SevenNet-0 (machine-learned potential) predicts that Mn₃Sn in P6₃/mmc, No. 194 has an average volume per atom of 14 Å³/atom.
rev-vdW-DF2 gives Sb₈Se₉ in R-3m, No. 166 (under biaxial strain of -1% in the (0001) plane) an E_strained − E_unstrained of 1.498 meV per atom and a mean in-plane stress (negative in compression) of -0.849 GPa.
DFT (r2SCAN) predicts that In3Al2PSb4 in C2 has a calculated bandgap of 0.9 eV.
DFT (r2SCAN) gives In₂Se in Pnnm, No. 58 (2 GPa) a DOS within ~0.4 eV of E_F of 0.283 states/eV per atom.
DFT (LDA) predicts that BaAlBO₃F₂ in P6₃/m, No. 176 (12 GPa) (remark: doubtful) has a m_h* (harmonic average over directions) of 4.936 m_e.
DFT-PBEsol gives BaZrTi₂O₇ in C2, No. 5 (remark: doubtful) a m_h* (harmonic average over directions) of 2.962 m_e.
hybrid DFT (HSE06) gives Sn₂SeTe in Pmn2₁, No. 31 a calculated smallest direct gap of 1.148 eV.
PBE0 predicts that Ag₂Li₂TiS₄ in I-42m, No. 121 (uniaxial strain ε = +1% along [001]) has a calculated bandgap of 3.7 eV.
DFT (r2SCAN) predicts that InGaPSb in P222₁, No. 17 (remark: doubtful: the gap is so narrow that the bands may be crossed or inverted) has a calculated bandgap of 0.1 eV.
SCAN+rVV10 gives Mn₂AgAl₃ in P4/mmm, No. 123 (uniaxial strain ε = -4.5% along [001]) a total magnetic moment per atom of 0.8 Bohr magnetons per atom.
DFT (r2SCAN) gives AgCo₃Al₄ in P4/mmm, No. 123 an elastic modulus C33 of 167.9 GPa, an elastic modulus C44 of 97.23 GPa, a polycrystalline Poisson's ratio ν (Hill average) of 0.286, a longitudinal wave velocity of the polycrystalline aggregate of 6.352 km/s, a transverse acoustic velocity v_T in polycrystalline form of 3.475 km/s and a θ_D from the mean sound velocity of 497.5 K.
DFT (r2SCAN) predicts that B2 FeSi (uniaxial strain ε = -0.5% along [001]) has a density ρ of 6.896 g/cc, an avg. NN distance r_NN of 2.359 angstrom, a shortest center-to-vertex distance in the Si coordination polyhedron of 2.359 angstrom, a maximum distance from Si to its first-shell neighbors of 2.359 angstrom and an average transverse strain of 0.110 %. Experimentally, unstrained FeSi (cubic, P213) has a density of 6.09 g/cm³.
r2SCAN+D3(BJ) gives BNH₅Br in Cmc2₁, No. 36 an energy at which optical absorption first reaches 10 per micrometre of 6.430 eV, a power reflection coefficient at 589 nm of 7.117 %, a refractive index at 589 nm of 1.728, an imaginary part of the refractive index at 589 nm of 0.000, a refractive index at 193 nm of 2.250 and an imaginary part of the refractive index at 193 nm of 0.144.
SevenNet-0 (machine-learned potential) gives Sc₆As₃Sb₂Bi in C2/m, No. 12 a lowest optical phonon frequency at Γ (imaginary shown as negative) of 28.78 1/cm.
DFT (r2SCAN) gives AuAg₂In₄ in C2/m, No. 12 a formation energy from the elements of -0.1 eV/atom.
DFT-PBEsol gives CuAgAl2S3Te in P1 (P1 order with 50% unlike pairs) an average volume per atom of 22 Å³/atom.
HISS gives LiHf₂Cl₆ in P-31m, No. 162 a calculated bandgap of 0.0 eV.
DFT (r2SCAN) gives CuFeBr2I2 in P1 (+2% biaxial strain in the (010) plane, other dimensions held) a total magnetic moment per atom of 0.0 Bohr magnetons per atom.
DFT (r2SCAN) predicts that K₂HgSiSe₄ in I-42m, No. 121 (lattice parameters set to K₂HgGeSe₄ values) has a bulk modulus of 23 GPa.
hybrid DFT (HSE06) gives URh₂Ge₂ in I4/mmm, No. 139 a total magnetic moment per atom of 0.0 Bohr magnetons per atom.
DFT (LDA) gives C18H10Cl2O2Se2 in P-1 (remark: doubtful) an average electron effective mass of 6.33 m_e.
r2SCAN+D3(BJ) predicts that Al₅As₄Sb in I-4, No. 82 has a calculated smallest direct gap of 2.088 eV.
DFT (LDA) gives CdSn₂S₃ in Cmmm, No. 65 a DOS within ~0.4 eV of E_F of 0.144 states/eV per atom.
DFT-PBEsol predicts that NaHg₂GaS₄ in P1, No. 1 has an average volume per atom of 24 Å³/atom.
LC-ωPBE gives TiS₃ in P2₁/m, No. 11 ([100]–[010] shear strain: +5.4%) a calculated bandgap of 5.6 eV. When unstrained TiS3 (P21/m) is measured, the band gap is 1.3 eV.
GW (G0W0@r2SCAN) predicts that C₇H₇NO₃S in P-1, No. 2 has a calculated bandgap of 4.5 eV.
DFT (r2SCAN) predicts that YbI₂ in Pnnm, No. 58 ([001]–[100] shear strain: +1.8%) has a median energy of optical transitions of 7.333 eV, an E_strained − E_unstrained of 0.367 meV per atom and a τ_shear of 0.161 GPa.
DFT (r2SCAN) gives Ti2Co4GeAl in P4/mmm a formation energy from the elements of -0.5 eV/atom.
hybrid DFT (HSE06) predicts that Fe2ZnSn4 in R-3m (remark: not the ground state) has a total magnetic moment per atom of 0.7 Bohr magnetons per atom.
PET-OMat-S (machine-learned potential) gives YCuSTe in P2₁/c, No. 14 ([010]–[100] shear strain: +0.75%) an E_strained − E_unstrained of 0.103 meV per atom and a τ_shear of 0.208 GPa.
MACE-MPA-0 (machine-learned potential) predicts that IrCo2NiGe4 in Pm has an average volume per atom of 14 Å³/atom.
DFT (LDA) predicts that MnRuFeAl in F-43m, No. 216 (remark: not the ground state) has a DOS within ~0.2 eV of E_F of 0.392 states/eV per atom, an average electron speed at the Fermi level of 1.790 10⁵ m/s, a near-E_F spin polarization of 61.41 % and a highest spin moment of any atom of 2.132 μ_B.